isolated Ru atom adsorbed at the B-type ledge of Cu(111) (triangular microfacet geometry) | transition-state theory on r²SCAN+rVV10 (remark: this method missed its lab check on barriers; the adatom is metastable, as it's lower once it enters or rearranges the surface; the prefactor is assumed, and may be tenfold off; only a scale, as the barrier is under 3 kT) | step-down rate per path via exchange with a step-edge atom at 25 °C 4.3e+11 s⁻¹ | step-down rate per path via exchange with a step-edge atom at 100 °C 5.4e+11 s⁻¹ | step-down rate per path via exchange with a step-edge atom at 250 °C 7e+11 s⁻¹ | step-down rate per path via exchange with a step-edge atom at 400 °C 8.1e+11 s⁻¹